{"formula": "ferroelectric LiTaO3", "sg": "No. 161", "case": "indium on the lithium site", "xc": "HSE", "remark": "this charge state isn't settled", "d_min(In–O), q = +2 [Å]": 2.08, "off-center displacement of In (charge state +2) [Å]": 0.05, "d_min(In–O), q = 0 [Å]": 2.32, "off-center displacement of In (charge state 0) [Å]": 0.46}
{"formula": "Si", "case": "interstitial hydrogen atom, q = -1, defect density 1×10²⁰ cm⁻³, RTA at 300 K, without phonon-carrier scattering", "xc": "r2SCAN + T-matrix and Boltzmann transport", "remark": "this method missed its lab check on dopants that give free carriers", "phonon frequency at 50% cumulative lattice thermal conductivity [THz]": 2.1, "phonon mean free path Λ corresponding to a normalized cumulative thermal conductivity of 50% [nm]": 980}
{"formula": "C", "sg": "Fd-3m", "case": "Pd on C's site, charge +2, no free-carrier scattering", "xc": "PBEsol (partly with r2SCAN force constants) + T-matrix and Boltzmann transport", "remark": "the same calculation in r2SCAN missed its lab check on dopants that give free carriers; from a small supercell, whose images affect the defect strongly", "defect concentration giving ΔκL/κL,0 = −10% at 300 K [cm⁻³]": 1.5e+18, "defect concentration giving ΔκL/κL,0 = −50% at 300 K [cm⁻³]": 2.3e+19}
{"formula": "amorphous oxide of In and Zn in the atomic ratio 2:1", "case": "In atom (neighbours O at 2.13, 2.17, 2.17, 2.21, 2.21 and 2.24 Å; nearest metal Zn at 3.13 Å; 4.57 Å from the defect) at interstitial H (charge 0; as H on metal; nearest metals Zn at 1.7 Å, In at 2.3 Å, Zn at 2.4 Å, Zn at 2.6 Å and In at 3.2 Å)", "xc": "r²SCAN", "remark": "a learned potential made the glass; the structure isn't a minimum in HSE06; this form is never the stable one in HSE06", "s-orbital spin population in the atom's PAW sphere [electrons]": -0.001, "p spin population ρp inside the atom's PAW sphere [electrons]": 0.002, "d-orbital spin population in the atom's PAW sphere [electrons]": 0.003}
{"formula": "Si atom adsorbed on the Si-terminated C49-ZrSi2(021) surface", "case": "surface atoms displaced to the lowest-energy structure found in the as-cut cell", "xc": "GGA-PBEsol", "remark": "the same calculation in r2SCAN missed its lab check on pure metals' adatoms; uses lower magnetic states in which it wasn't relaxed", "energy barrier to migration parallel to [100] [eV]": 0.31, "Q∥ (E_f + Em) for diffusion parallel to [100], stoichiometric crystal at 300 °C [eV]": 0.52, "ΔE_mig (∥ [100], relative to lowest metastable state on path) [eV]": 0.20}
{"formula": "bixbyite In2O3", "sg": "No. 206", "case": "complex formed by fluorine on the oxygen site and the indium vacancy, charge -1, spin 1/2, on the In site with 6 O at a mean 2.19 Å, about C1 symmetry, nucleus: F with 3 In at 2.21 to 2.31 Å, part of the defect, 4.61 Å from the atom with the most spin", "xc": "DD-PBE0 on HSE06 geometries", "remark": "this charge is never the stable one", "¹⁹F isotropic hfc constant [MHz]": -0.40, "¹⁹F dipolar hyperfine coupling T (A∥ = A_iso + 2T) [MHz]": 0.71, "Voronoi spin population of the atom [electrons]": 0.000}
{"formula": "amorphous oxide of In and Zn in the atomic ratio 1:3", "case": "O atom (bonded to 2 In and 1 Zn at 1.94 to 2.19 Å), pristine structure from quench run 2", "xc": "LAK on r2SCAN geometries", "remark": "such values missed their lab check; a learned potential made the glass", "¹⁷O QCC (C_Q) [MHz]": 2.70}
{"formula": "the Σ9 (111)/(-1-15)[1-10] asymmetric tilt grain boundary in fluorite CoSi2", "xc": "LAK + Landauer transport", "remark": "the same calculation in r2SCAN missed its lab check on pure metals' clean boundaries", "area-specific resistance [fΩ m²]": 1.78, "⟨R⟩ for electrons impinging from the (111) grain [%]": 59.6, "⟨R⟩ for electrons impinging from the (-1-15) grain [%]": 58.0, "Landauer conductance per unit area [×10¹⁵ S/m²]": 0.3304}
{"formula": "zinc blende Al0.67Sc0.33N with Lu on 4.17% of the cation sites", "case": "stress-free, one quasi-random Al30Sc16Lu2N48 cell", "xc": "GGA-PBEsol", "remark": "not checked against measurements", "a-axis lattice parameter [Å]": 4.562}
{"formula": "4H-SiC", "sg": "No. 186", "case": "complex formed by the carbon self-interstitial and an interstitial oxygen atom, 4H polytype, charge -1, spin 1/2, about Cs symmetry, nucleus: Si with 4 C at 1.83 to 1.89 Å, 2.61 Å from the atom with the most spin, mean of 2 alike", "xc": "DD-PBE0 on HSE06 geometries", "Voronoi spin population of the atom [electrons]": 0.038}
{"formula": "HCl adsorbed on F-bearing α-quartz SiO2(0001) (9.7 F per nm²)", "case": "molecularly adsorbed at 0.70 per nm²", "xc": "RPA@PBEsol//r2SCAN+rVV10", "remark": "not checked against measurements", "electronic adsorption energy ΔE_ads, exothermic negative [eV]": -0.13}
{"formula": "wurtzite AlN", "sg": "P63mc", "case": "Pt on Al's site, charge -3, Pt relaxed off the site", "xc": "r²SCAN", "on-site spring constant k_min of platinum in the most compliant direction [eV/Å²]": 4.7, "on-site force constant of Pt along the intermediate principal axis [eV/Å²]": 11.3, "largest eigenvalue of the on-site force-constant matrix of Pt [eV/Å²]": 18.7}
{"formula": "hydrogenated amorphous SiCN with 39 atomic percent hydrogen (simulated as Si36N22C28H54)", "case": "reaction Si-CH3 + HBr → Si-Br + CH4 of one molecule with one Si-CH3 bond, at one 1.87 Å bond picked for a low product, with the attacked Si bonded to 2 N and 2 C, and the leaving C to 3 H and 1 Si at angles of 110°, 111° and 113° to the bond, in the product", "xc": "r2SCAN+rVV10", "remark": "the glass is a bond-switching model", "atoms-in-molecules (AIM) charge on the Si undergoing attack [e]": 2.90, "QTAIM charge of the molecule's Br atom [e]": -0.73}
{"formula": "ethylenediamine adsorbed on bare Cu(111)", "case": "coverage 1.14 per nm², intact", "xc": "vdW-DF2", "shortest N_ads–Cu_surf bond distance [Å]": 2.27}
{"formula": "amorphous InGaZnO4", "case": "In atom (neighbours O at 2.12, 2.13, 2.18 and 2.24 Å; nearest metal Ga at 2.79 Å; 1.79 Å from the defect) with the most spin in its sphere at an O vacancy holding one H (charge 0; as H on metal; the missing O was bonded to 1 In, 1 Ga and 1 Zn; nearest metals Ga at 1.6 Å, In at 1.8 Å, Ga at 2.6 Å, Ga at 3.5 Å and Ga at 3.6 Å)", "xc": "HSE06 on r2SCAN geometries", "remark": "not checked against measurements; a learned potential made the glass; the structure isn't a minimum in HSE06; this method's Ga and In couplings were 30 to 70% too small in two measured radicals; the isotropic part lacks core polarization; this form is never the stable one in HSE06", "¹¹⁵In Fermi contact hyperfine coupling [MHz]": 2261, "smallest-magnitude principal value of the ¹¹⁵In hyperfine tensor [MHz]": 2170, "¹¹⁵In hyperfine interaction along the principal axis of second-strongest coupling [MHz]": 2176, "¹¹⁵In A-tensor principal value (largest by absolute value) [MHz]": 2437}
{"formula": "gas-phase ion-pair formation e⁻ + SnH2(vinyl) → SnH2⁺ (as loosely held pieces) + C2H3⁻ + e⁻", "xc": "B2GP-PLYP-D3(BJ)//ωB97X-D3(BJ)", "remark": "not checked against measurements", "thermochemical threshold at 0 K [eV]": 9.10}
{"formula": "regular Si-Si bond near the SiO2/Si0.5Ge0.5(001) interface with Si0.5Ge0.5 strained to Si", "case": "1.4 Å into the Si0.5Ge0.5 from interface 1, at a site bonded to 1 Ge + 1 O + 2 Si", "xc": "HSE", "remark": "one site in one model; one charge is only metastable; this method missed its lab check", "Fermi level above the amorphous SiO2 VBM at which charge states 0 and -1 have equal formation energy [eV]": 4.86, "energy from the 0/-1 transition level up to the amorphous SiO2 CBM [eV]": 2.61}
{"formula": "clean ruthenium (0001) surface", "case": "bis(ethylcyclopentadienyl)ruthenium adsorbed on a full inhibitor layer of 2,2,6,6-tetramethyl-3,5-heptanedione (enol) (bound by Hthd → C11H19O2* + ½ H2; 1.9 per nm²), 10 Pa gas pressure, 1.57 nm² cell", "xc": "transition-state theory on r2SCAN+rVV10", "remark": "not checked against measurements; with estimated vibrations", "log10(θ) at adsorption-desorption equilibrium for the intact molecule, 250 °C, reactions ignored": -8.9}
{"formula": "bare Mo(110) vs. a-SiO2 (4.1 OH/nm²)", "case": "initial uptake of trimethylindium after the inhibitor aniline (100 Pa; a full layer wherever it stays), under 10 Pa of precursor", "xc": "transition-state theory on rev-vdW-DF2//r2SCAN+rVV10 (no better than guessing on published processes)", "remark": "this method missed its lab check on sticking probabilities; first steps on ideal surfaces, not a film's selectivity; one patch of a glass that a learned potential made; the slab has a lower form; this approach missed its lab check on selectivity", "base-10 logarithm of the uptake rate on Mo(110) relative to SiO2 at 150 °C": -14.5, "base-10 logarithm of the uptake rate on Mo(110) relative to SiO2 at 250 °C": -12.3, "base-10 logarithm of the uptake rate on Mo(110) relative to SiO2 at 350 °C": -10.5}
{"formula": "Ti5Si3", "sg": "No. 193", "case": "nickel diffusing by the vacancy mechanism, replacing titanium, paired with a vacancy on the Ti sublattice, rich limits from elemental solids or vacancy formation energy falling to zero, secondary compounds ignored", "xc": "PBEsol on r2SCAN geometries", "remark": "the same calculation in r2SCAN missed its lab check; a lower electronic state may exist; diffusion in real samples may be far faster", "activation energy for diffusion including vacancy formation in the titanium-rich limit [eV]": 5.41, "activation energy for diffusion including vacancy formation in the silicon-rich limit [eV]": 4.07}
{"formula": "amorphous In-Ga-Zn oxide (In:Ga:Zn = 2:1:1)", "case": "O atom (bonded to 1 In, 1 Ga and 1 Zn; 3.63 Å from the defect) at an O vacancy (charge +2; the missing O was bonded to 1 In, 1 Ga and 1 Zn; nearest metals Ga at 2.1 Å, Zn at 2.1 Å, In at 2.3 Å, In at 3.7 Å and In at 3.8 Å)", "xc": "HSE06 on r2SCAN geometries", "remark": "such values missed their lab check; a learned potential made the glass", "¹⁷O QCC (C_Q) [MHz]": 4.23}
{"formula": "Hf-doped InGaZnO4 (R3m, 25% of In sites substituted, 3.1×10²¹ cm⁻³)", "case": "Ga and Zn on separate crystal planes, periodically arranged neutral dopants, cell fixed to the undoped r2SCAN one, spin-orbit interaction omitted", "xc": "TASK on r2SCAN geometries", "remark": "not checked against measurements", "Fermi level relative to the conduction band minimum in the rigid-band model of the undoped host with the same number of electrons [eV]": 1.899, "density of states at EF with the host bands unperturbed and EF shifted to give the same electron concentration [per eV per cm³]": 3.3e+21}
{"formula": "the gas-phase reaction W(C6H6)2 → W(C6H6) + C6H6", "xc": "RPBE//PBE0-D3(BJ)", "remark": "not checked against measurements; a ground state's spin is unsure", "molar reaction enthalpy at 298 K [kJ/mol]": 314.1}
{"formula": "bare tetragonal W2N(001), of the β-Mo2N type", "case": "reaction SiMe3(NMe2) → C5H14NSi* + H* (by C-H scission, on the surface's metal atoms; SiMe3(NMe2) = (dimethylamino)trimethylsilane), 10 Pa gas pressure, 1.46 nm² cell", "xc": "transition-state theory on optB88-vdW//r2SCAN+rVV10", "remark": "r2SCAN+rVV10 missed its lab check on sticking probabilities; a structure isn't fully relaxed; its electronic state is in doubt; the slab has a lower form", "Arrhenius parameter Ea for the rate constant from the adsorbed state at 250 °C [eV]": 0.48, "log10 of the surface reaction rate constant relative to the adsorbed state, k in s⁻¹, T = 250 °C": 7.6, "decadic logarithm of the reverse reaction rate constant, k in s⁻¹, at 250 °C": -1.3, "log10 of the reaction probability per surface collision at 250 °C": 0.0}
{"formula": "gas-phase dissociation ZrMe(OMe)⁻ → Zr(OMe) + CH3⁻", "xc": "ωB97M-V//ωB97X-D3(BJ)", "remark": "not checked against measurements", "dissociation energy at 0 K [eV]": 3.39}
{"formula": "aqueous Si–O hydrolysis (cluster: Si(OSiH3)2F-OSiH3, model for: SiO2, reagent: H2O, assisting species: HF)", "case": "associative attack at 1 molar etchant, with 3 more water molecules included explicitly", "xc": "r2SCAN-D4/SMD//B3LYP-D4", "remark": "this method missed its lab check", "ΔG(separated reactants → reactant complex) at 25 °C [kJ/mol]": 24.1, "activation free energy from the separated reactants to the first transition state (Si–O bond formation) at 25 °C [kJ/mol]": 56.3, "free energy ΔG of the reaction intermediate referenced to infinitely separated reactants (adduct, 25 °C) [kJ/mol]": 43.9, "Gibbs free energy ΔG at 25 °C of the second transition state, involving cleavage of the Si–O bond and 3 hydrogen transfers, referenced to infinitely separated reactants [kJ/mol]": 57.7, "relative free energy of the product complex (PC) at 25 °C, with the sum of the isolated reactants set to zero [kJ/mol]": 29.5}
{"formula": "gas-phase reaction TaI5 + NH3 → TaI4(NH2) + HI", "xc": "PBE0-D3(BJ)", "remark": "not checked against measurements", "enthalpy change of the reaction at 298 K [kJ/mol]": 20.4, "reaction entropy at 298 K and 1 bar [J/(mol K)]": 7}
{"formula": "antipolar Pbca phase of ZrO2 with uncompensated oxygen vacancies at 3.12% of the oxygen sites", "case": "Zr32O62 cell at its equilibrium lattice parameters", "xc": "GGA-PBEsol", "remark": "not checked against measurements", "energy referenced to the polar Pca21 structure [meV per formula unit]": -14.0}
{"formula": "GaP", "sg": "No. 216", "case": "under uniaxial tension along [111], all other stress components relaxed", "xc": "r²SCAN", "length of the most stretched Ga–P bond at 0% tensile strain [Å]": 2.361, "length of the most stretched Ga–P bond at 1% tensile strain [Å]": 2.375, "length of the most stretched Ga–P bond at 2.5% tensile strain [Å]": 2.398, "length of the most stretched Ga–P bond at 5% tensile strain [Å]": 2.442, "length of the most stretched Ga–P bond at 7.5% tensile strain [Å]": 2.492, "length of the most stretched Ga–P bond at 10% tensile strain [Å]": 2.551}
{"formula": "(Zn, Ti)-codoped w-GaN with Zn on 8.33% and Ti on 8.33% of cation sites", "case": "(0001) film, εxx = εyy = -2%, single SQS cell (Ga40Zn4Ti4N48)", "xc": "r²SCAN", "remark": "not checked against measurements", "squared thickness-mode coupling factor k_t² [%]": 0.7}
{"formula": "dissociative (e,2e) ionization of gas-phase SiO(OH)2 to OH⁺ and neutral SiO(OH)", "xc": "PBE0-D3(BJ)//ωB97X-D3(BJ)", "remark": "not checked against measurements", "thermochemical threshold at 0 K [eV]": 18.16}
{"formula": "R-type 2L-MoS2 in a sliding-induced stacking transition from AbA BcB to AbA CaC", "case": "under a normal load of 2 GPa, stacking sequence read from the bottom, uppercase = anion", "xc": "r2SCAN+rVV10", "remark": "not checked against measurements", "shear domain wall energy (Frenkel-Kontorova model) [eV/nm]": 1.211, "tensile domain-wall energy per unit length in the FK model [eV/nm]": 1.976, "width of a tensile stacking boundary according to the Frenkel-Kontorova model [nm]": 5.08}